Computed values

| formula | space group | system | theory | DMFT electronic specific heat coefficient per formula unit [mJ/(mol K²)] | max. local √⟨m_z²⟩ (DMFT) [μ_B] |
|---|---|---|---|---|---|
| Ag2Cu3O6 (silver copper oxide) | No. 2 | double counting: following, bands: r2scan, kelvin: 600 | r²SCAN+DMFT at 600 K, paramagnetic | 15.0 | 0.85 |